{"formula": "Ag2LiS3SbSe", "sg": "Pc", "xc": "r²SCAN", "high-frequency dielectric constant ε_∞ (r2SCAN)": 6.46}
{"formula": "La5Si3O13", "sg": "P63/m", "xc": "r2SCAN with the gap of HSE06, with independent particles", "k_film(248 nm)": 0.01, "refractive index n of the film at 248 nm": 2.02}
{"formula": "B7BeVZr3", "sg": "P3m1", "xc": "r²SCAN", "E_form [eV/atom]": -0.9}
{"formula": "InAl4N5", "sg": "Cmc21", "xc": "r2SCAN+rVV10", "mean linear thermal expansion coefficient at 300 K within the full quasi-harmonic approximation (r2SCAN) [×10⁻⁶ K⁻¹]": 3.2, "fraction of the positive contribution to thermal expansion canceled by modes with negative Grüneisen parameters at 300 K (dispersion-corrected r2SCAN) [%]": 1, "vdW-corrected r2SCAN thermoelastic relaxation strength at T = 300 K [parts per thousand]": 2.20}
{"formula": "lepidocrocite (iron(III) oxyhydroxide)", "sg": "Cmc21", "xc": "r2SCAN+U+rVV10", "magnetic moment per atom [μ_B/atom]": 0.0}
{"formula": "CaPb4Te5", "sg": "I4/m", "case": "temperature: 300", "xc": "derived from AMSET without the carriers' screening of phonons (r2SCAN's bands fitted to HSE06's, with spin-orbit coupling), and from the phonons' Boltzmann equation (r2SCAN+rVV10)", "p-type zT_max at 600 K with κ_lat extrapolated from 300 K": 1.21}
{"formula": "Ba2Sn", "sg": "Fm-3m", "case": "(111) face", "xc": "r2SCAN+rVV10", "ionization potential [eV]": 2.2}
{"formula": "Al3CaF12NO2", "sg": "R-3m", "xc": "r2SCAN+rVV10", "incompressibility [GPa]": 51}
{"formula": "MnGe2O6", "sg": "Pnnm", "case": "(100) surface", "xc": "r²SCAN", "ionization potential [eV]": 8.5}
{"formula": "CaLaO2", "sg": "Fd-3m", "xc": "r²SCAN", "photon-energy span of the optically clear window above the lowest-lying plasmon mode [eV]": 0.00, "width of the photon-energy range with indefinite permittivity [eV]": 0.00, "CIELAB chroma": 53, "CIE L*": 62, "a* (CIE 1976 L*a*b*)": -2, "color coordinate b*": 52}
{"formula": "CuGaSe4Zn2", "sg": "I-4", "xc": "r²SCAN", "high-frequency dielectric constant ε_∞ (r2SCAN)": 7.70}
{"formula": "PbPdTi", "sg": "F-43m", "case": "temperature: 300", "xc": "Boltzmann equation in r2SCAN", "isotropic average of the lattice thermal conductivity at 300 K at the r2SCAN level [W/mK]": 9.07, "κ_lat along the lowest-conductivity axis (T = 300 K, BTE, r²SCAN) [W/mK]": 9.07, "anisotropy factor κ_lat(max)/κ_lat(min) at T = 300 K from the BTE with the r2SCAN meta-GGA": 1.00, "mean phonon Γ/ω at 300 K (r2SCAN BTE) [%]": 1.06, "wave-like tunneling fraction of the lattice thermal conductivity at 300 K from the Boltzmann transport equation with r2SCAN [%]": 0.73}
{"formula": "CrF2MgO8P2V", "sg": "P-1", "xc": "HSE", "remark": "without scattering by spins", "lattice contribution to the a-axis thermal conductivity at 300 K (HSE06 + BTE) [W/mK]": 7.80, "BTE-calculated LTC along the b axis at 300 K using HSE06 [W/mK]": 11.81, "κ_L along c at 300 K (HSE06, phonon BTE) [W/mK]": 7.77, "Tr(κ_L)/3 of the isotope-pure crystal at 300 K from the phonon Boltzmann equation with HSE06 [W/mK]": 8.72, "largest principal value of the lattice thermal conductivity tensor at 300 K (HSE06, phonon BTE) [W/mK]": 11.83}
{"formula": "Li2Cu5S5", "sg": "R3m", "case": "(10-17) surface", "xc": "r²SCAN", "surface energy σ [J m⁻²]": 0.4}
{"formula": "AlB4Co", "sg": "Cmmm", "case": "treated as non-magnetic", "xc": "r²SCAN", "ρ_calc [g/cm3]": 4.40, "cohesive energy [eV/atom]": 5.48, "total DOS at the Fermi energy [per eV per atom]": 0.284}
{"formula": "Ca4Pb3Tl", "sg": "Im-3m", "xc": "r²SCAN", "magnetic moment per atom [μ_B/atom]": 0.0}
{"formula": "N2NbY", "sg": "P63/mmc", "xc": "fully quasi-harmonic phonons in HSE06 (with r2SCAN's k-mesh correction)", "α_V/3 (300 K, full QHA, HSE06) [×10⁻⁶ K⁻¹]": 5.4}
{"formula": "m-Al13Co4", "sg": "C2/m", "case": "(11-1) face, treated as non-magnetic", "xc": "r²SCAN", "work function Φ [eV]": 4.2}
{"formula": "L12 CoNi3", "sg": "Pm-3m", "xc": "r²SCAN", "largest atomic magnetic moment [μ_B]": 2.02, "volume magnetization μ_0M [T]": 1.16, "abs(P(E_F)) [%]": 83, "ferromagnetic stabilization energy relative to the lowest competing magnetic order [meV per magnetic atom]": 74, "measured": "CoNi3 (Fm-3m): ordered moment = 1.9 μB (for Co, neutron diffraction), saturation moment per atom = 0.9 μB (extrapolated to 0 K and infinite field, magnetic induction)"}
{"formula": "AlGeTc", "sg": "I4mm", "case": "temperature: 300", "xc": "r²SCAN", "κ_L along the highest-κ direction at 300 K (r2SCAN, BTE) [W/mK]": 21.53, "κ_L (avg., isotopically pure, 300 K, r2SCAN-BTE) [W/mK]": 20.44, "Γ_4ph/Γ_total of heat-carrying phonons at 300 K (r2SCAN, BTE) [%]": 5.6, "MFP below which phonons contribute 50% of κ_lat at 300 K (r²SCAN, BTE) [nm]": 41.3, "a-axis lattice thermal conductivity at 300 K (r2SCAN, phonon BTE) [W/mK]": 21.53, "κ_ph(300 K) parallel to b from the Peierls–Boltzmann equation at the r²SCAN level [W/mK]": 21.53}
{"formula": "P2SSi", "sg": "Pmmn", "xc": "rev-vdW-DF2", "magnetic moment per atom [μ_B/atom]": 0.0}
{"formula": "AlLaO6SiSr", "sg": "F-43m", "case": "temperature: 300", "xc": "HSE", "κ_L along c at 300 K (HSE06, phonon BTE) [W/mK]": 12.38}
{"formula": "BrH2HgN", "sg": "Pmma", "xc": "rev-vdW-DF2", "magnetic moment per atom [μ_B/atom]": 0.0}
{"formula": "N3Ti4", "sg": "C2/m", "case": "(201) face", "xc": "r²SCAN", "work function Φ [eV]": 3.4}